DFT results

iPrOH adsorbed on hydroxylated rutile SnO2(110), with 4.7 terminal OH and 4.7 bridging OH per nm², coverage 0.78 per nm², intact
functional: r2SCAN+rVV10
sum of the net atomic Bader charges over the adsorbate: 0.01 e
adsorption-induced change in vacuum level, ΔE_vac: 0.09 eV

cyclo[CH2CHCHCHCHCH] adsorbed on Mo(321)
functional: rev-vdW-DF2
Bader net charge Q_ads: -0.85 e
work function change upon adsorption at one adsorbate per 1.11 nm²: -0.51 eV
largest harmonic frequency of the adsorbed species: 3094 1/cm

cyclo-C(CH)CCCCHCH adsorbed on Ru(10-15)
functional: rev-vdW-DF2
Bader net charge Q_ads: -1.28 e
work function change upon adsorption at one adsorbate per 1.35 nm²: -0.33 eV
largest harmonic frequency of the adsorbed species: 3078 1/cm

H2S on the Si(100)-(2×1):H surface, one H on every dimer atom, undissociated, 0.85 molecules/nm²
functional: r2SCAN+rVV10
sum of the net atomic Bader charges over the adsorbate: 0.00 e
adsorption-induced change in vacuum level, ΔE_vac: -0.06 eV

F atom adsorbed on Rh(111) at a B precoverage of 23.8 nm⁻², 1.01 nm² surface supercell
functional: rev-vdW-DF2
remark: the surface itself rearranges; the layer has a lower arrangement that the search missed
Bader net charge Q_ads: -0.84 e
adsorption-induced work function shift Δφ: 0.18 eV
largest harmonic frequency of the adsorbed species: 749 1/cm

Ru(EtCp)2 adsorbed on a free monolayer of MoS2, with one top S in 16 missing, coverage 0.72 per nm², intact
functional: r2SCAN+rVV10
remark: the gap nearly closes, so it's sensitive to the cell and method
sum of the net atomic Bader charges over the adsorbate: 0.02 e
adsorption-induced change in vacuum level, ΔE_vac: -0.29 eV

TiF2 on the Si/Ti-terminated C54 TiSi2(131) surface (a < b < c setting)
functional: rev-vdW-DF2
Bader net charge Q_ads: -0.05 e
work function change upon adsorption at one adsorbate per 1.11 nm²: -0.05 eV
largest harmonic frequency of the adsorbed species: 500 1/cm

adsorbed AlHCl on Al-terminated RuAl(100)
functional: rev-vdW-DF2
Bader net charge Q_ads: -1.06 e
work function change upon adsorption at one adsorbate per 1.07 nm²: 0.61 eV
largest harmonic frequency of the adsorbed species: 1307 1/cm

CH4 adsorbed on hydroxylated anatase TiO2(001), with 4.7 terminal OH per nm², coverage 0.78 per nm², intact
functional: r2SCAN+rVV10
remark: the real surface's reconstruction is left out
sum of the net atomic Bader charges over the adsorbate: 0.01 e
adsorption-induced change in vacuum level, ΔE_vac: -0.06 eV

EtSH adsorbed on TiN(111), with a full layer of O in the places of the next N, and H on one O in three, undissociated, 1.08 molecules/nm²
functional: r2SCAN+rVV10
remark: an idealized termination
sum of the net atomic Bader charges over the adsorbate: 0.05 e
ΔWF on adsorption: 0.09 eV

CH2 on Cu(111)
functional: rev-vdW-DF2
Bader net charge Q_ads: -0.47 e
work function change upon adsorption at one adsorbate per 0.9 nm²: -0.19 eV
largest harmonic frequency of the adsorbed species: 2954 1/cm

In(NMe2)3 adsorbed on fluorinated bixbyite In2O3(111), with 10.1 F per nm², undissociated, 0.56 molecules/nm²
functional: r2SCAN+rVV10
remark: the gap nearly closes, so it's sensitive to the cell and method; one of several forms of this termination; a bond of the surface opens
sum of the net atomic Bader charges over the adsorbate: 0.50 e
adsorption-induced change in vacuum level, ΔE_vac: -0.92 eV

atomic O adsorbed on Pt(111), with a quarter layer of O in fcc hollows (2×2), coverage 0.94 per nm²
functional: r2SCAN+rVV10
sum of the net atomic Bader charges over the adsorbate: -0.74 e
ΔWF on adsorption: 0.07 eV
adsorbate spin magnetic moment from Hirshfeld partitioning (absolute value): 0.00 Bohr magnetons

SiH2(NHtBu)2 adsorbed on a free monolayer of h-BN, undissociated, 0.74 molecules/nm²
functional: r2SCAN+rVV10
sum of the net atomic Bader charges over the adsorbate: -0.01 e
adsorption-induced change in vacuum level, ΔE_vac: -0.01 eV

GaMe3 adsorbed on bare monoclinic ZrO2(-111), undissociated, 0.75 molecules/nm²
functional: r2SCAN+rVV10
sum of the net atomic Bader charges over the adsorbate: -0.04 e
adsorption-induced change in vacuum level, ΔE_vac: -0.11 eV

Ta(NMe2)5 adsorbed on α-cristobalite SiO2(101) with 4.9 single silanols per nm², undissociated, 0.61 molecules/nm²
functional: r2SCAN+rVV10
remark: at best metastable, as a reacted form is lower in r2SCAN+rVV10
sum of the net atomic Bader charges over the adsorbate: 0.08 e
adsorption-induced change in vacuum level, ΔE_vac: -0.38 eV

SiCl2OCH(CH2N(CH3)2)(CH3) adsorbed on Ni/Si-terminated NiSi(010) (axes b < a < c)
functional: rev-vdW-DF2
remark: the surface itself rearranges
Bader net charge Q_ads: -0.70 e
work function change upon adsorption at one adsorbate per 1.73 nm²: -1.10 eV
largest harmonic frequency of the adsorbed species: 3051 1/cm

adsorbed CHCHCHCHCH on Si-terminated NiSi2(111)
functional: rev-vdW-DF2
Bader net charge Q_ads: -1.90 e
work function change upon adsorption at one adsorbate per 1.15 nm²: -0.48 eV
largest harmonic frequency of the adsorbed species: 3013 1/cm

Si(nPr)(OMe)3 adsorbed on W(110), with half a layer of O in threefold hollows (2×1), undissociated, 0.59 molecules/nm²
functional: r2SCAN+rVV10
sum of the net atomic Bader charges over the adsorbate: 0.07 e
ΔWF on adsorption: -1.01 eV

Rh(CH3)(CO)2/RhAl(110) with mixed Al/Rh termination
functional: rev-vdW-DF2
Bader net charge Q_ads: -1.05 e
work function change upon adsorption at one adsorbate per 1.01 nm²: 0.33 eV
largest harmonic frequency of the adsorbed species: 3093 1/cm

SiH4 adsorbed on bare bixbyite Y2O3(111), coverage 0.52 per nm², intact
functional: r2SCAN+rVV10
sum of the net atomic Bader charges over the adsorbate: 0.02 e
adsorption-induced change in vacuum level, ΔE_vac: 0.50 eV

cyclo[CCCH2CCHCHCHCH] adsorbed on Si-terminated PtSi(011) (axes b < a < c)
functional: rev-vdW-DF2
Bader net charge Q_ads: -1.81 e
work function change upon adsorption at one adsorbate per 1.58 nm²: -0.55 eV
largest harmonic frequency of the adsorbed species: 3049 1/cm

Mo(cyclo[CCHCHCHCHCH]) adsorbed on Si-terminated tetragonal MoSi2(112) precovered with 9.7 Si per nm², 1.24 nm² surface supercell
functional: rev-vdW-DF2
remark: the surface itself rearranges; the layer rearranges into a lower form than its reference
Bader net charge Q_ads: -0.46 e
adsorption-induced work function shift Δφ: -0.37 eV
largest harmonic frequency of the adsorbed species: 3096 1/cm

Sc(CH3C(CH2)CH3)Br2 adsorbate on the (Al,Sc)-terminated Al3Sc(111) slab
functional: rev-vdW-DF2
Bader net charge Q_ads: -0.01 e
work function change upon adsorption at one adsorbate per 1.16 nm²: -0.66 eV
largest harmonic frequency of the adsorbed species: 3078 1/cm